Simulation summary

According to HSE06, tetragonal ZrNb2Mo (space group P4/mmm, #123) (remark: doubtful: it includes the strain energy of another functional's geometry) has an enthalpy of formation of 0.00 eV/atom. According to GAM, Se substituting for As in In5GaAs2Sb4 (space group P1) (1 in 6) has a calculated HOMO-LUMO gap of 0.000 eV. According to r2SCAN+D3(BJ)-ATM, spinel MgIn2Se4 has a calculated largest energy gap near the Fermi level of 1.545 eV and a calculated HOMO-LUMO gap of 1.545 eV. According to TM, Ti substituting for Al in MgAl2O4 spinel (space group Fd-3m, #227) (1 in 16) has a calculated largest energy gap near the Fermi level of 4.288 eV and a calculated HOMO-LUMO gap of 0.000 eV. At the SOGGA level, the (110) surface of tetragonal TaRu5Si4 (space group P4/mmm, #123) (4.1 Å film) shows an E_vac − E_F of 4.77 eV. At the LDA level, a neutral N vacancy (site 3 of 4) in HfZr2N2O3 (space group Cm) (32-atom cell, from the pure elements) (remark: doubtful: it includes the strain energy of another functional's geometry) shows a formation enthalpy of 5.24 eV. At the HSE06 level, tetragonal FeAuZn (space group P4/nmm, #129) shows a calculated bandgap energy of 0.00 eV. According to PBEsol, trigonal TlCdCrCl6 (space group P312, #149) has an effective mass of electrons of 1.38 mₑ.